Calculated properties

With HSE06 on HSE06+D3(BJ) geometries, we obtain for an S atom (bonded to 3 Mo at 2.35 to 2.36 Å; 3.1 Å from the defect's centre; 1.5 Å into the monolayer MoS2 from the other interface) at an S vacancy (charge 0; 1.6 Å into the monolayer MoS2 from the interface) in a stack of amorphous Al2O3 film on a monolayer of MoS2 (remark: one small model of the interface) a ground-state S partial charge from intrinsic atomic orbitals of -0.16 e.